First-principles data

Crystal & System & Theory & Remark & Result \\
\hline
fluorinated monoclinic HfO$_2$($\bar{1}$11) surface (18.3 F/nm²) & C atom (bonded to 3 H and N; one of 3 alike) of intact adsorbed NMe3, adsorbed at an areal density of 0.76/nm² & r²SCAN ΔSCF on r²SCAN+rVV10 geometries & not checked against measurements; the surface is metastable, as it has a lower form; a bond of the surface opens & core-level C 1s binding-energy shift (relative to C bonded to 3 H and N in gaseous NMe3) 0.78 eV; initial-state part of the C 1s shift (relative to C bonded to 3 H and N in gaseous NMe3) 1.94 eV; final-state (screening) part of the C 1s shift (relative to C bonded to 3 H and N in gaseous NMe3) -1.16 eV \\
hydroxylated α-Al$_2$O$_3$(0001) termination with 15.3 μ-OH/nm² & C atom (in a molecule with no bond to the surface; bonded to N and 3 C; one of 2 alike) of intact adsorbed Mo(NtBu)2(NMe2)2, adsorbed at an areal density of 0.73/nm² & r²SCAN ΔSCF on r²SCAN+rVV10 geometries & not checked against measurements & core-level C 1s binding-energy shift (relative to C bonded to N and 3 C in gaseous Mo(NtBu)2(NMe2)2) -0.63 eV; initial-state part of the C 1s shift (relative to C bonded to N and 3 C in gaseous Mo(NtBu)2(NMe2)2) 0.02 eV; final-state (screening) part of the C 1s shift (relative to C bonded to N and 3 C in gaseous Mo(NtBu)2(NMe2)2) -0.65 eV \\
α-cristobalite SiO$_2$(101) surface with 4.9 single silanol groups per nm² & C atom (in C10H18HfNO; bonded to 3 H and C; one of 2 alike) of the adsorbed product of the step O-Hf(C5H5)(NMe2)2* + iPrOH → O-Hf(C5H5)(NMe2)(OiPr)* + HNMe2 (earlier: HfCp(NMe2)3 binds at O-H and loses NMe2 as HNMe2), adsorbed at an areal density of 0.61/nm² & r²SCAN ΔSCF on r²SCAN+rVV10 geometries & not checked against measurements; the product may have lower forms & C 1s core-level shift (CLS) relative to C bonded to 3 H and C in gas-phase iPrOH, averaged over 2 such atoms -0.61 eV; initial-state part of the C 1s shift (relative to C bonded to 3 H and C in gaseous iPrOH, a mean over 2 such atoms) 0.40 eV; final-state (screening) part of the C 1s shift (relative to C bonded to 3 H and C in gaseous iPrOH, a mean over 2 such atoms) -1.01 eV \\
SiO$_2$/4H-SiC structure with polar interfaces & C atom (bonded to 1 C at 1.57 Å and 3 Si at 1.92 to 1.94 Å; 1.7 Å from the defect's centre; 5.9 Å into the 4H-SiC from the interface at the C face (000-1) of 4H-SiC) at a Si vacancy (charge +1; spin moment 1 μB; 6.4 Å into the 4H-SiC from the interface at the C face (000-1) of 4H-SiC) in a stack & HSE06 ΔSCF & atoms' shifts narrowly missed their lab check; one small model of the interface; the mean of any spin-split line; atoms move off their sites & defect-induced shift in the C 1s binding energy of the same atom 1.11 eV \\
bare Cu(100) & C atom (bonded to 3 C) of intact adsorbed Ru(EtCp)2, coverage 0.99 per nm² & RPBE ΔSCF on r²SCAN+rVV10 geometries & not checked against measurements; partly dissociated, with a bond stretched by over 18% & core-level C 1s binding-energy shift (relative to C bonded to 3 C and Ru in gaseous Ru(EtCp)2, after adding the adsorbate-free surface's work function) -1.01 eV \\
clean W(110) & C atom (in C5H4; bonded to H and 2 C, and to 2 W of the surface; one of 2 alike) of the adsorbed product of the step C5H5* → C5H4* + H* (earlier: Cp is adsorbed alone), adsorbed at an areal density of 0.88/nm² & r²SCAN ΔSCF on r²SCAN+rVV10 geometries & not checked against measurements; the product may have lower forms & core-level C 1s binding-energy shift (relative to C bonded to H and 2 C in gaseous CpH, C-C 1.35 to 1.46 Å, after adding the adsorbate-free surface's work function) -0.59 eV; initial-state part of the C 1s shift (relative to C bonded to H and 2 C in gaseous CpH, C-C 1.35 to 1.46 Å, after adding the adsorbate-free surface's work function) 2.56 eV; final-state (screening) part of the C 1s shift (relative to C bonded to H and 2 C in gaseous CpH, C-C 1.35 to 1.46 Å, after adding the adsorbate-free surface's work function) -3.15 eV \\
pristine monoclinic ZrO$_2$($\bar{1}$11) & C atom (in C5HF6O2; bonded to 3 F and C; one of 2 alike) of reacted hexafluoroacetylacetone (enol) (split into C5HF6O2 (on Zr) and H (on O)), adsorbed at an areal density of 0.75/nm² & HSE06 ΔSCF on r²SCAN+rVV10 geometries & not checked against measurements; other products may be lower & C 1s core-level shift relative to C bonded to 3 F and C in gas-phase Hhfac, averaged over 2 such atoms -1.16 eV \\
fluorinated anatase TiO$_2$ (101) with 5.2 terminal F per nm² plus 5.2 bridging F per nm² & C atom (bonded to 2 H, O and C) of intact adsorbed EtOH, adsorbed at an areal density of 0.86/nm² & PBEsol ΔSCF on r²SCAN+rVV10 geometries & not checked against measurements & shift in C 1s binding energy relative to C bonded to 2 H, O and C in gas-phase ethanol 0.38 eV \\
clean TiN(100) surface & C atom (in C6H18N3Sn; bonded to 3 H and N; one of 6 alike) of the adsorbed product of the step Sn(NMe2)4 → Sn(NMe2)3* + NMe2*, adsorbed at an areal density of 0.86/nm² & r²SCAN ΔSCF on r²SCAN+rVV10 geometries & not checked against measurements; the product may have lower forms; the hole is probably overscreened in this small cell & Fermi-referenced carbon 1s binding energy plus the adsorbate-free surface's work function, minus the 1s binding energy of carbon bonded to 3 H and N in gaseous Sn(NMe2)4 -1.90 eV; final-state (screening) part of the C 1s shift (relative to C bonded to 3 H and N in gaseous Sn(NMe2)4, after adding the adsorbate-free surface's work function) -2.05 eV \\
adsorbate-free β-Si$_3$N$_4$(0001) & C atom (in C5H5; bonded to H and 2 C; one of 4 alike) of reacted MgCp2 (split into C5H5Mg (on N and Si) and C5H5 (on Si)), adsorbed at an areal density of 0.67/nm² & PBEsol ΔSCF on r²SCAN+rVV10 geometries & not checked against measurements; the surface is metastable, as it has a lower form; other products may be lower & C 1s core-level shift with respect to C bound to H, 2 C and Mg in gas-phase magnesocene -0.43 eV \\
Ru(0001), with a full layer of H in fcc hollows & C atom (in a molecule with no bond to the surface; bonded to H, O and 2 C) of intact adsorbed AlMe2(OiPr), coverage 0.99 per nm² & RPBE ΔSCF on r²SCAN+rVV10 geometries & not checked against measurements; at best metastable, as a reacted form is lower & core-level C 1s binding-energy shift (relative to C bonded to H, O and 2 C in gaseous AlMe2(OiPr), after adding the adsorbate-free surface's work function) -1.68 eV \\
4H-silicon carbide & (Sc$_{\mathrm{Si}}$ + Be$_{\mathrm{Si}}$) complex, 4H polytype, charge -1, on the Si site with 4 C at 1.88 to 1.89 Å, atom: C with 1 Be at 1.77 Å, 2 Si at 1.87 to 1.88 Å and 1 Sc at 2.21 Å, 1.8 Å from the defect & PBEsol ΔSCF on r²SCAN geometries & such values missed their lab check; HSE06 may give another structure; less sure, as charge may have moved towards the hole & C 1s binding energy shift with respect to the corresponding site in the pristine bulk -0.71 eV; C 1s XPS chemical shift vs. the mean of all carbon sites in the defect-free crystal -0.74 eV \\
Si(100)-(2×1):H,OH with one of each on every dimer and all OH along the same edge of the row & C atom (bonded to 3 H and Al) of intact adsorbed AlMeCl2, adsorbed at an areal density of 0.85/nm² & PBEsol ΔSCF on r²SCAN+rVV10 geometries & not checked against measurements; the surface is metastable, as it has a lower form & core-level C 1s binding-energy shift (relative to C bonded to 3 H and Al in gaseous AlMeCl2) -2.16 eV \\
clean Mo(110) & C atom (in C8H21N2Si; bonded to 3 H and C; one of 6 alike) of reacted SiH2(NHtBu)2 (split into C8H21N2Si (on Mo) and H (on Mo)), adsorbed at an areal density of 0.65/nm² & RPBE ΔSCF on r²SCAN+rVV10 geometries & not checked against measurements; other products may be lower & core-level C 1s binding-energy shift (relative to C bonded to 3 H and C in gaseous SiH2(NHtBu)2, after adding the adsorbate-free surface's work function) -1.01 eV \\
bare Si0.5Ge0.5(100), with buckled dimers (p(2×2)) & C atom (bonded to 3 H and C; one of 2 alike) of intact adsorbed ZnEt2, coverage 0.82 per nm² & HSE06 ΔSCF on r²SCAN+rVV10 geometries & not checked against measurements; one random arrangement of the alloy; at best metastable, as a reacted form is lower & shift in C 1s core-electron binding energy from that of C bonded to 3 H and C in gas-phase ZnEt2 -1.43 eV \\